DFT results

According to PBEsol, ordered Sn0.25Ge0.125Si0.625 [Cm] (-1% uniaxial strain parallel to [100]) has a d_max from Si to its first coordination shell of 2.562 Å and a mean transverse normal strain of 0.291 %.
According to r2SCAN, Si11C [Pm] ((001) biaxial strain, ε = -0.5%) has a d_max from Si to its first coordination shell of 2.435 Å and an out-of-plane strain ε⊥ for the (001) orientation of 0.204 %.
At the PBEsol level, GeSi2N4 [P21/m] ((001) biaxial strain, ε = -3%) shows a d_max from Si to its first coordination shell of 1.738 Å and an out-of-plane strain ε⊥ for the (001) orientation of 2.322 %.
According to PBEsol, SiCO4 [C2221] (-2.4% uniaxial strain parallel to [001]) has a d_max from Si to its first coordination shell of 1.638 Å and a mean transverse normal strain of 0.341 %.